formula, space group, method, remark, highest Γ-point phonon frequency [cm-1]
Tl4CsI5, "Immm, orthorhombic", PBEsol, without LO-TO splitting, 114
SnPdBa, "P213, cubic", SevenNet-0 (machine-learned potential), without LO-TO splitting, 169
Ag2CaS2, "P-3m1, trigonal", PBEsol, without LO-TO splitting, 259
SnVS4, "P21/c, monoclinic", PET-OMat-S (machine-learned potential), without LO-TO splitting, 377
ordered Zr0.6Ti0.4N, "Immm, orthorhombic", PBEsol, without LO-TO splitting, 556
Cu2ZnCl4, I-42m, PET-OMat-S (machine-learned potential), without LO-TO splitting, 267
MnTaTi4, "C2/m, monoclinic", PET-OMat-S (machine-learned potential), without LO-TO splitting, 276
SnMoTi, "I4/mmm, tetragonal", SevenNet-0 (machine-learned potential), without LO-TO splitting, 214
Sr2RaF6, "I4/mmm, tetragonal", PBEsol, without LO-TO splitting, 348
FeCo2Ni2, I4mm, r2SCAN, without LO-TO splitting, 302
Ni5Co, "P-6m2, hexagonal", PET-OMat-S (machine-learned potential), without LO-TO splitting, 294
AlGa2P2Sb, "Cm, monoclinic", PBEsol, without LO-TO splitting, 424
MoNbN, "P3m1, trigonal", PBEsol, without LO-TO splitting, 495
PdCsBr3, "C2/m, monoclinic", PBEsol, without LO-TO splitting, 267
Au4BaAs2, "C2/m, monoclinic", PBEsol, without LO-TO splitting, 213
Al2GaLa2Ge, "P-6m2, hexagonal", PBEsol, without LO-TO splitting, 347
GaZnMg, "P-6m2, hexagonal", PET-OMat-S (machine-learned potential), without LO-TO splitting, 197
Na2LiCoH6, P-3m1, PBEsol, without LO-TO splitting, 1817
Ru3TiP2, "Pmc21, orthorhombic", PET-MAD-S 1.6 (machine-learned potential), without LO-TO splitting, 447
AuAgK2Te2, "P-6m2, hexagonal", PBEsol, without LO-TO splitting, 154
In5PAs2Sb2, "Imm2, orthorhombic", PBEsol, without LO-TO splitting, 305
Al5Ni, "P4/mmm, tetragonal", PBEsol, without LO-TO splitting, 317
Ga2PdCaGe, "I4mm, tetragonal", MACE-MPA-0 (machine-learned potential), without LO-TO splitting, 195
Al2PdPtBa, "Cmme, orthorhombic", MACE-MPA-0 (machine-learned potential), without LO-TO splitting, 258